Relaxed structures from a DFT study of Si on C's site near the interface of SiO2 on 4H-SiC(1-100)

They can include metastable forms and reference structures, such as a clean host or a free molecule. Learned potentials proposed many of the starting structures, and made any amorphous part.

A periodic cell (C79H4O69Si113, charge -1, net moment 1 μB), relaxed in r2SCAN:
265
Lattice="12.3112 0 0 0 10.0772 0 -0.1149 0.7693 25.09" pbc="T T T"
Si 7.595 5.08 0.076
Si 4.5 5.3 0.201
C 1.455 7.2 0.218
C 4.519 7.201 0.197
H 3.007 10.047 0.195
Si 1.447 5.311 0.309
C 10.751 7.039 0.344
Si 10.711 5.155 0.371
C 6.042 4.57 1.038
Si 6.053 2.698 1.148
Si 2.993 2.805 1.138
C 9.12 4.547 1.14
Si 3.003 7.778 1.136
Si 6.071 7.816 1.11
Si 9.211 7.826 1.139
Si 9.164 2.714 1.242
Si 12.266 2.671 1.168
C 12.276 4.553 1.181
C 2.995 4.692 1.195
Si 12.255 7.773 1.163
C 3.007 9.648 1.219
C 6.103 9.707 1.225
C 9.191 9.726 1.227
C 12.207 9.655 1.206
C 1.495 2.104 2.043
C 4.504 2.125 2.029
Si 1.466 0.212 2.053
Si 4.546 0.233 2.056
Si 7.633 0.212 2.109
Si 10.706 0.223 2.121
C 7.603 2.108 2.076
C 10.729 2.111 2.095
Si 6.079 5.245 2.862
Si 9.138 5.243 2.897
Si 12.25 5.22 2.95
C 6.068 7.137 2.92
C 9.172 7.137 2.923
C 12.25 7.121 2.937
C 3.004 7.157 2.936
Si 3.008 5.271 2.955
Si 1.479 2.725 3.826
Si 4.533 2.734 3.809
Si 7.619 2.73 3.829
Si 10.712 2.732 3.845
C 4.551 4.62 3.812
C 7.611 4.618 3.803
C 10.691 4.618 3.821
Si 10.706 7.749 3.824
Si 1.471 7.764 3.83
Si 4.549 7.768 3.816
Si 7.622 7.75 3.798
C 1.464 9.654 3.839
C 4.549 9.659 3.837
C 1.476 4.613 3.854
C 7.635 9.641 3.864
C 10.709 9.64 3.873
Si 3.009 0.201 4.717
Si 6.089 0.202 4.716
Si 9.171 0.198 4.74
Si 12.247 0.201 4.736
C 3.007 2.098 4.717
C 6.079 2.099 4.7
C 9.168 2.099 4.726
C 12.249 2.1 4.727
Si 1.472 5.241 5.623
Si 4.555 5.245 5.587
Si 7.627 5.245 5.581
Si 10.704 5.244 5.596
C 1.474 7.136 5.622
C 4.55 7.139 5.608
C 7.638 7.136 5.594
C 10.714 7.134 5.613
Si 3.009 2.72 6.482
Si 6.093 2.719 6.463
Si 9.177 2.72 6.495
Si 12.244 2.722 6.494
C 3.02 4.609 6.507
C 6.09 4.607 6.472
C 9.172 4.609 6.488
C 12.235 4.611 6.508
Si 3.019 7.755 6.502
Si 6.101 7.757 6.477
Si 9.175 7.757 6.491
Si 12.245 7.756 6.509
C 3.01 9.645 6.502
C 6.1 9.646 6.495
C 9.183 9.646 6.517
C 12.249 9.644 6.516
C 4.557 2.09 7.339
C 1.464 2.092 7.375
C 7.633 2.092 7.363
C 10.718 2.1 7.409
Si 1.473 10.275 7.39
Si 4.558 10.271 7.365
Si 7.641 10.275 7.38
Si 10.72 10.278 7.407
Si 6.096 5.234 8.237
Si 3.027 5.233 8.289
Si 9.181 5.238 8.264
Si 12.235 5.236 8.287
C 3.03 7.127 8.292
C 6.119 7.127 8.255
C 9.186 7.132 8.276
C 12.246 7.129 8.301
Si 1.46 2.707 9.139
Si 4.567 2.712 9.088
Si 7.638 2.715 9.128
C 7.63 4.603 9.105
C 4.571 9.624 9.137
Si 10.725 2.721 9.195
C 1.463 4.597 9.161
C 4.584 4.601 9.177
C 10.701 4.613 9.219
Si 4.597 7.739 9.151
Si 1.485 7.751 9.168
Si 7.651 7.755 9.158
Si 10.706 7.757 9.191
C 1.474 9.638 9.175
C 7.656 9.641 9.159
C 10.732 9.646 9.193
C 3.026 2.054 9.926
C 6.085 2.075 9.969
C 9.17 2.084 10.033
Si 3.035 10.233 10.021
Si 6.106 10.268 10.006
C -0.041 2.105 10.126
Si -0.047 10.278 10.101
Si 9.193 10.279 10.06
Si 7.63 5.238 10.85
Si 1.465 5.24 10.925
C 1.497 7.131 10.95
C 4.646 7.117 10.942
C 7.663 7.137 10.947
Si 4.63 5.223 10.987
Si 10.701 5.262 11.023
C 10.694 7.155 11.004
Si 3.015 2.702 11.622
Si 6.049 2.676 11.719
Si 9.19 2.685 11.802
C 3.016 4.591 11.755
C 9.106 4.562 11.779
Si 3.093 7.701 11.786
Si -0.049 7.768 11.823
Si 6.157 7.801 11.844
C 3.056 9.571 11.808
C 6.121 9.675 11.777
Si -0.035 2.757 11.941
C 6.192 4.55 11.867
C 12.25 4.652 11.933
Si 9.16 7.818 11.882
C -0.034 9.63 11.905
C 9.204 9.695 11.856
C 4.498 2.09 12.595
C 7.585 2.112 12.642
C 1.594 2.051 12.669
C 10.714 2.09 12.733
Si 1.557 10.221 12.713
Si 4.575 10.277 12.663
Si 7.631 10.323 12.692
Si 10.747 10.293 12.812
O 8.689 4.939 13.153
O 3.27 6.929 13.243
O 12.22 7.106 13.326
Si 7.146 4.444 13.523
Si 2.982 5.336 13.459
O 6.373 7.489 13.474
O 8.968 7.555 13.515
Si 0.074 5.507 13.612
H 10.641 2.483 13.757
O 7.292 2.833 13.895
O 2.112 2.528 13.968
Si 3.759 2.774 14.129
H 4.612 9.823 14.068
O 1.554 5.251 14.201
O 1.743 9.718 14.248
O 7.598 9.705 14.209
O 4 4.402 14.329
Si 7.651 8.073 14.349
O 10.831 9.83 14.388
O 11.379 5.069 14.791
O 6.666 5.121 14.87
O 4.219 2.057 15.476
Si 1.79 8.975 15.684
O 2.819 7.712 15.76
O 7.67 7.766 15.939
Si 11.211 9.366 15.901
O 0.265 8.486 15.955
Si 11.365 4.625 16.343
O 11.087 3.027 16.381
Si 6.14 5.14 16.392
O 5.117 6.395 16.447
O 9.998 8.576 16.581
Si 4.038 7.515 16.828
O 2.303 10.052 16.796
O 11.52 0.549 16.854
Si 4.225 2.816 16.906
O 2.989 3.848 17.049
O 5.516 3.757 16.95
O 0.474 4.881 17.12
O 10.147 5.367 17.071
O 4.669 9.024 17.054
Si 8.559 8.258 17.244
O 7.449 5.223 17.284
Si 11.751 1.999 17.442
O 0.999 2.374 17.659
Si 3.637 10.122 17.734
Si 1.574 3.887 17.808
O 4.196 1.558 17.928
Si 8.841 5.445 18.02
O 7.864 9.538 17.993
O 3.361 7.092 18.24
O 8.746 7.057 18.351
O 11.104 2.212 18.899
O 8.958 4.255 19.124
O 3.319 9.557 19.219
O 1.882 4.279 19.34
O 9.802 9.759 19.538
Si 8.195 10.09 19.516
Si 3.574 7.985 19.584
O 8.006 1.663 19.747
O 5.103 7.783 20.031
O 12.218 8.294 19.987
Si 8.631 3.127 20.286
Si 11.376 2.174 20.501
O 7.271 9.198 20.549
Si 11.042 9.326 20.496
O 2.45 7.511 20.619
Si 1.28 4.373 20.84
O 11.745 0.653 20.924
O 0.232 3.155 21.009
O 0.523 5.809 20.95
Si 0.876 7.396 20.972
O 9.973 2.7 21.097
Si 6.287 7.99 21.131
O 6.98 6.528 21.297
O 7.785 4.014 21.357
O 10.291 8.537 21.637
O 2.477 4.172 21.939
Si 7.871 5.449 22.148
O 9.36 6.156 22.26
O 0.675 7.97 22.46
O 5.449 8.29 22.488
Si 9.619 7.696 22.789
O 8.153 8.292 23.125
O 2.942 9.003 23.138
Si 2.736 4.534 23.5
Si 1.403 8.814 23.625
Si 4.487 8.902 23.633
O 7.393 5.123 23.665
O 0.74 10.319 23.687
O 4.981 10.468 23.735
O 4.074 5.451 23.769
O 10.464 0.844 23.894
O 7.63 0.907 23.913
O 1.433 5.436 23.895
O 10.67 8.036 23.996
H 10.664 5.46 24.068
Si 11.953 1.043 24.575
Si 6.142 1.104 24.602
Si 9.059 1.225 24.636
O 2.832 3.285 24.576
Si 7.548 8.06 24.7
O 5.908 2.716 24.767
O 12.178 2.665 24.778
O 9.09 2.847 24.826

A periodic cell (C79H4O69Si113, charge -1, net moment 1 μB), relaxed in r2SCAN:
265
Lattice="12.3112 0 0 0 10.0772 0 -0.1149 0.7693 25.09" pbc="T T T"
Si 7.513 5.094 0.037
Si 4.422 5.315 0.206
C 4.398 7.213 0.206
H 2.944 10.045 0.185
Si 1.349 5.333 0.335
C 1.242 7.218 0.274
Si 9.28 8.05 0.272
Si 10.585 5.381 0.576
C 5.983 4.584 1.028
C 9.155 9.799 1.035
Si 6 2.708 1.127
Si 2.936 2.824 1.144
C 9.028 4.578 1.149
Si 5.984 7.822 1.084
Si 12.203 2.719 1.19
Si 9.109 2.764 1.223
C 12.187 4.607 1.219
C 2.925 4.713 1.205
Si 2.889 7.79 1.159
C 2.946 9.662 1.216
C 6.059 9.712 1.171
C 12.145 9.688 1.206
C 10.282 7.088 1.398
Si 12.095 7.813 1.378
Si 4.51 0.24 2.03
Si 7.615 0.208 2.014
C 4.46 2.135 2.02
C 7.563 2.108 2.041
Si 1.419 0.237 2.057
Si 10.636 0.234 2.076
C 1.442 2.133 2.057
C 10.661 2.127 2.086
Si 6.077 5.243 2.847
C 9.422 7.045 2.84
Si 9.148 5.196 2.933
C 6.108 7.137 2.876
Si 12.261 5.232 3.007
Si 2.999 5.277 2.967
C 3.021 7.164 2.951
C 0.034 7.131 3.092
Si 7.73 7.752 3.648
Si 1.474 2.728 3.841
Si 4.529 2.736 3.801
Si 7.61 2.717 3.807
Si 10.704 2.719 3.85
C 4.554 4.625 3.805
C 7.603 4.606 3.803
C 10.703 4.591 3.85
Si 4.586 7.771 3.797
C 7.666 9.638 3.782
C 10.702 9.636 3.846
C 1.473 9.667 3.844
C 4.558 9.661 3.811
C 1.485 4.611 3.883
Si 10.782 7.739 3.906
Si 1.535 7.779 3.901
Si 3.024 0.209 4.711
Si 6.112 0.192 4.672
Si 9.174 0.193 4.716
Si 12.247 0.202 4.728
C 3.013 2.102 4.718
C 6.081 2.091 4.683
C 9.158 2.092 4.719
C 12.245 2.093 4.729
C 7.702 7.138 5.503
Si 1.494 5.245 5.646
Si 4.572 5.247 5.582
Si 7.645 5.244 5.568
Si 10.719 5.236 5.617
C 4.582 7.141 5.591
C 1.52 7.139 5.673
C 10.749 7.128 5.666
Si 6.149 7.756 6.426
Si 3.025 2.72 6.483
Si 6.108 2.717 6.45
Si 9.182 2.717 6.49
Si 12.253 2.719 6.497
C 3.043 4.609 6.513
C 6.108 4.609 6.463
C 9.181 4.606 6.491
C 12.253 4.608 6.521
Si -0.031 7.756 6.54
Si 3.062 7.757 6.518
Si 9.197 7.756 6.484
C 3.034 9.647 6.494
C 6.128 9.643 6.46
C 9.194 9.644 6.499
C 12.262 9.643 6.511
C 4.577 2.089 7.332
Si 4.586 10.27 7.348
C 1.478 2.092 7.372
C 7.643 2.09 7.359
C 10.726 2.099 7.406
Si 1.492 10.275 7.384
Si 7.657 10.274 7.365
Si 10.731 10.277 7.399
Si 6.117 5.234 8.228
C 6.152 7.128 8.221
Si 3.05 5.233 8.294
Si 9.194 5.237 8.266
Si 12.253 5.235 8.299
C -0.039 7.128 8.32
C 3.062 7.127 8.301
C 9.2 7.131 8.27
Si 1.477 2.706 9.138
Si 4.587 2.712 9.084
Si 7.651 2.714 9.125
C 7.645 4.602 9.105
Si 4.63 7.74 9.139
Si 7.67 7.756 9.148
C 4.596 9.624 9.123
C 7.673 9.642 9.146
Si 10.737 2.721 9.193
C 1.484 4.596 9.164
C 4.606 4.601 9.175
C 10.715 4.613 9.222
Si 1.513 7.751 9.176
Si 10.722 7.756 9.191
C 1.494 9.637 9.168
C 10.746 9.646 9.185
C 3.046 2.054 9.922
C 6.101 2.075 9.968
C 9.184 2.085 10.031
Si 3.058 10.233 10.012
Si 6.125 10.269 9.999
C -0.026 2.104 10.12
Si -0.03 10.277 10.095
Si 9.207 10.28 10.053
Si 7.644 5.238 10.85
Si 1.484 5.24 10.928
C 4.67 7.117 10.931
C 7.679 7.138 10.937
Si 4.648 5.222 10.985
Si 10.714 5.261 11.026
C 1.519 7.131 10.954
C 10.71 7.155 11.001
Si 3.033 2.701 11.621
Si 6.064 2.676 11.72
Si 9.203 2.687 11.802
C 3.035 4.59 11.755
C 9.118 4.564 11.784
Si 3.117 7.7 11.783
Si -0.033 7.767 11.822
Si 6.175 7.802 11.834
C 3.076 9.571 11.8
C 6.138 9.676 11.769
C 9.219 9.696 11.848
Si -0.02 2.755 11.938
C 6.206 4.55 11.866
C -0.045 4.651 11.933
Si 9.175 7.819 11.874
C -0.018 9.629 11.899
C 4.513 2.09 12.597
C 7.599 2.112 12.642
C 1.609 2.047 12.664
C 10.729 2.089 12.727
Si 1.576 10.216 12.711
Si 4.593 10.276 12.659
Si 7.647 10.323 12.687
Si 10.762 10.293 12.804
O 8.695 4.939 13.158
O 3.298 6.93 13.24
O 12.23 7.106 13.324
Si 7.151 4.445 13.528
Si 2.999 5.338 13.46
O 6.386 7.483 13.461
O 8.981 7.553 13.505
Si 0.086 5.507 13.613
H 10.659 2.481 13.752
O 7.302 2.832 13.895
O 2.121 2.527 13.963
Si 3.768 2.771 14.133
H 4.631 9.818 14.063
O 1.568 5.258 14.198
O 1.764 9.7 14.242
O 7.611 9.7 14.2
O 4.008 4.399 14.334
Si 7.662 8.067 14.337
O 10.84 9.832 14.38
O 11.389 5.069 14.791
O 6.648 5.119 14.868
O 4.215 2.056 15.484
Si 1.796 8.969 15.688
O 2.814 7.699 15.787
O 7.67 7.749 15.92
O 0.266 8.49 15.949
Si 11.211 9.368 15.895
Si 11.365 4.625 16.344
O 11.081 3.029 16.382
Si 6.13 5.136 16.396
O 5.102 6.384 16.478
O 9.993 8.574 16.563
O 2.302 10.055 16.793
O 11.511 0.549 16.852
Si 4.223 2.81 16.918
Si 4.022 7.504 16.873
O 5.516 3.749 16.956
O 2.988 3.845 17.073
O 0.473 4.879 17.12
O 10.148 5.369 17.074
O 4.656 9.012 17.085
Si 8.55 8.261 17.223
O 7.452 5.22 17.27
Si 11.742 1.999 17.443
O 0.991 2.37 17.658
Si 1.565 3.882 17.817
Si 3.624 10.117 17.752
O 4.192 1.552 17.938
O 7.84 9.546 17.94
Si 8.836 5.454 18.016
O 3.338 7.094 18.287
O 8.739 7.067 18.339
O 11.096 2.213 18.899
O 8.941 4.274 19.131
O 3.281 9.565 19.235
O 1.844 4.271 19.355
O 9.77 9.804 19.477
Si 8.149 10.102 19.466
Si 3.563 8 19.63
O 7.962 1.678 19.702
O 5.098 7.821 20.045
O 12.202 8.321 19.978
Si 8.59 3.127 20.266
Si 10.986 9.326 20.444
Si 11.332 2.168 20.506
O 7.226 9.209 20.486
O 2.415 7.556 20.672
Si 1.225 4.382 20.846
O 0.488 5.83 20.946
O 11.674 10.718 20.94
O 0.178 3.161 21.022
Si 0.833 7.421 20.99
O 9.922 2.688 21.085
Si 6.283 7.996 21.192
O 6.854 6.45 21.259
O 7.744 3.989 21.355
O 10.173 8.438 21.476
O 2.408 4.186 21.96
Si 7.768 5.423 22.146
O 9.222 6.203 22.337
O 0.545 7.975 22.486
O 5.257 8.261 22.45
Si 9.341 7.816 22.659
O 7.768 8.275 22.8
O 2.808 9.013 23.208
Si 2.662 4.556 23.516
Si 4.373 8.905 23.631
O 7.291 5.074 23.662
Si 1.261 8.826 23.663
O 0.643 10.347 23.682
O 4.912 10.468 23.698
O 7.576 1.028 23.821
O 10.432 1.065 23.809
O 4.004 5.466 23.777
O 1.364 5.465 23.92
O 10.072 8.499 23.956
H 10.654 6.168 24.215
Si 6.079 1.126 24.543
Si 9.005 1.426 24.518
Si 7.276 8.054 24.503
Si 11.896 1.112 24.567
O 2.766 3.304 24.586
O 5.823 2.73 24.746
O 12.166 2.72 24.803
O 9.029 3.025 24.757

A periodic cell (C79H4O69Si113), relaxed in r2SCAN:
265
Lattice="12.3112 0 0 0 10.0772 0 -0.1149 0.7693 25.09" pbc="T T T"
Si 7.614 4.97 0.085
Si 4.496 5.291 0.186
C 1.455 7.196 0.208
C 4.492 7.207 0.167
H 3.002 10.053 0.189
Si 1.453 5.306 0.302
Si 10.727 5.144 0.367
C 10.771 7.031 0.358
C 6.046 4.554 1.036
Si 2.994 2.804 1.13
C 9.14 4.519 1.143
Si 2.987 7.78 1.127
Si 5.985 7.867 1.088
Si 6.051 2.684 1.156
Si 12.276 2.665 1.166
C 12.286 4.546 1.178
C 3.002 4.692 1.188
Si 9.296 7.835 1.212
Si 12.275 7.771 1.171
C 3.006 9.648 1.211
C 6.094 9.724 1.213
C 9.2 9.719 1.229
C 12.213 9.651 1.2
Si 9.179 2.688 1.252
C 1.503 2.101 2.039
C 4.503 2.125 2.027
Si 1.469 0.212 2.053
Si 4.535 0.243 2.058
Si 7.636 0.209 2.112
Si 10.724 0.22 2.127
C 7.607 2.098 2.076
C 10.741 2.1 2.096
Si 6.094 5.229 2.856
Si 9.156 5.224 2.908
C 6.109 7.134 2.853
C 9.193 7.124 2.946
C 12.265 7.116 2.938
C 3.017 7.155 2.92
Si 12.264 5.214 2.95
Si 3.018 5.267 2.95
Si 1.49 2.721 3.826
Si 4.542 2.732 3.811
Si 7.628 2.722 3.834
Si 10.725 2.724 3.85
C 1.49 4.609 3.849
C 4.566 4.62 3.802
C 7.621 4.612 3.799
C 10.706 4.609 3.82
Si 7.641 7.75 3.801
Si 10.731 7.743 3.843
Si 1.486 7.762 3.832
Si 4.566 7.767 3.794
C 1.474 9.651 3.834
C 4.561 9.655 3.826
C 7.643 9.636 3.859
C 10.72 9.633 3.872
Si 3.019 0.199 4.717
Si 6.098 0.2 4.719
Si 9.183 0.194 4.743
Si 12.26 0.198 4.74
C 3.019 2.095 4.712
C 6.088 2.095 4.697
C 9.178 2.094 4.723
C 12.261 2.095 4.725
Si 1.486 5.238 5.622
Si 4.57 5.24 5.584
Si 7.638 5.239 5.585
Si 10.718 5.238 5.601
C 1.49 7.133 5.615
C 4.574 7.136 5.579
C 7.647 7.13 5.584
C 10.73 7.128 5.616
Si 3.021 2.717 6.483
Si 6.103 2.715 6.466
Si 9.188 2.716 6.498
Si 12.257 2.718 6.496
C 3.035 4.607 6.499
C 6.101 4.603 6.467
C 9.184 4.606 6.484
C 12.249 4.607 6.504
Si 3.037 7.753 6.492
Si 6.115 7.755 6.475
Si 9.188 7.754 6.492
Si 12.261 7.753 6.513
C 3.024 9.641 6.494
C 6.111 9.643 6.49
C 9.193 9.642 6.513
C 12.262 9.641 6.513
C 4.568 2.087 7.336
C 1.477 2.089 7.371
C 7.644 2.089 7.361
C 10.729 2.097 7.405
Si 1.486 10.272 7.391
Si 4.569 10.268 7.366
Si 7.652 10.272 7.381
Si 10.731 10.275 7.408
Si 6.107 5.231 8.238
C 6.129 7.124 8.247
Si 3.04 5.23 8.287
Si 9.192 5.235 8.267
Si 12.247 5.233 8.289
C 3.046 7.125 8.277
C 9.195 7.129 8.271
C 12.259 7.126 8.297
Si 1.471 2.704 9.14
Si 4.578 2.71 9.09
Si 7.648 2.713 9.13
C 7.641 4.6 9.102
Si 4.608 7.738 9.149
C 4.581 9.622 9.133
Si 10.735 2.719 9.196
C 1.476 4.594 9.155
C 4.595 4.599 9.173
C 10.712 4.611 9.216
Si 1.5 7.749 9.163
Si 7.661 7.754 9.157
Si 10.716 7.755 9.191
C 1.486 9.636 9.169
C 7.665 9.639 9.154
C 10.742 9.644 9.188
C 3.037 2.052 9.924
C 6.095 2.073 9.967
C 9.181 2.083 10.03
Si 3.046 10.232 10.021
Si 6.115 10.267 10.006
C -0.03 2.103 10.121
Si -0.036 10.276 10.099
Si 9.202 10.277 10.059
Si 1.476 5.239 10.923
Si 7.639 5.237 10.85
C 1.51 7.13 10.941
C 4.656 7.115 10.936
C 7.672 7.135 10.942
Si 4.639 5.221 10.987
Si 10.71 5.26 11.023
C 10.703 7.154 10.999
Si 3.025 2.7 11.622
Si 6.058 2.675 11.721
Si 9.2 2.685 11.803
C 3.026 4.589 11.752
C 9.115 4.561 11.778
Si 3.103 7.699 11.784
Si -0.038 7.768 11.817
Si 6.166 7.8 11.84
C 3.065 9.57 11.805
C 6.129 9.674 11.774
Si -0.025 2.756 11.941
C 6.2 4.549 11.863
C -0.05 4.651 11.928
Si 9.168 7.817 11.881
C -0.027 9.63 11.898
C 9.212 9.694 11.851
C 4.506 2.089 12.594
C 7.594 2.111 12.641
C 1.603 2.048 12.665
C 10.724 2.088 12.73
Si 1.564 10.219 12.709
Si 4.583 10.275 12.663
Si 7.64 10.322 12.691
Si 10.754 10.291 12.807
O 8.694 4.94 13.151
O 3.279 6.928 13.239
O 12.236 7.108 13.318
Si 7.152 4.444 13.524
Si 2.99 5.335 13.459
O 6.378 7.485 13.468
O 8.973 7.553 13.512
Si 0.084 5.508 13.607
H 10.652 2.481 13.754
O 7.299 2.833 13.893
O 2.119 2.524 13.965
Si 3.765 2.771 14.13
H 4.619 9.819 14.067
O 1.562 5.248 14.198
O 1.738 9.707 14.239
O 7.604 9.704 14.205
O 4.007 4.399 14.328
Si 7.655 8.072 14.345
O 10.827 9.823 14.38
O 11.381 5.077 14.78
O 6.662 5.121 14.868
O 4.22 2.056 15.48
Si 1.777 8.972 15.679
O 2.807 7.71 15.763
O 7.665 7.767 15.935
Si 11.202 9.373 15.898
O 0.252 8.485 15.955
Si 11.363 4.64 16.334
O 11.079 3.044 16.378
Si 6.132 5.141 16.388
O 5.108 6.396 16.451
O 9.978 8.611 16.593
O 11.527 0.563 16.835
Si 4.025 7.514 16.832
O 2.29 10.06 16.78
Si 4.221 2.819 16.908
O 5.513 3.759 16.954
O 2.985 3.853 17.051
O 0.471 4.895 17.113
O 10.145 5.39 17.057
O 4.653 9.022 17.07
Si 8.539 8.272 17.243
O 7.443 5.231 17.28
Si 11.744 2.01 17.431
O 0.988 2.388 17.666
Si 3.616 10.13 17.727
Si 1.568 3.9 17.801
O 4.183 1.561 17.932
Si 8.838 5.461 18.003
O 7.812 9.537 17.996
O 3.346 7.087 18.245
O 8.734 7.069 18.35
O 11.084 2.208 18.886
O 8.962 4.267 19.108
O 3.269 9.566 19.21
O 1.867 4.298 19.337
O 9.748 9.765 19.527
Si 8.146 10.108 19.507
Si 3.502 7.997 19.579
O 7.975 1.683 19.747
O 12.064 8.23 20.05
O 5.014 7.803 20.097
Si 8.628 3.144 20.264
Si 11.362 2.168 20.483
Si 10.955 9.341 20.521
O 2.351 7.53 20.589
O 7.223 9.223 20.564
Si 1.265 4.357 20.834
O 11.717 0.644 20.909
O 0.233 3.127 21.001
O 0.482 5.776 20.982
Si 0.795 7.368 20.984
O 9.962 2.705 21.084
Si 6.238 8.016 21.131
O 7.8 4.056 21.34
O 6.968 6.574 21.307
O 10.128 8.706 21.718
O 2.47 4.161 21.932
Si 7.865 5.484 22.126
O 9.327 6.243 22.285
O 0.62 7.951 22.476
O 5.484 8.293 22.55
Si 9.573 7.764 22.848
O 2.912 8.997 23.096
O 8.115 8.311 23.34
Si 2.735 4.525 23.486
O 7.389 5.132 23.645
Si 1.375 8.807 23.61
Si 4.441 8.915 23.609
O 0.732 10.318 23.678
O 4.961 10.471 23.742
O 4.078 5.443 23.758
O 10.459 0.845 23.895
O 7.615 0.868 23.941
O 1.44 5.434 23.89
O 10.665 8.067 24.021
H 10.669 5.476 24.055
Si 11.951 1.043 24.57
Si 6.123 1.125 24.592
Si 9.056 1.216 24.635
O 2.837 3.282 24.571
O 5.91 2.732 24.756
O 12.178 2.663 24.774
O 9.073 2.835 24.829
Si 7.59 7.958 24.874
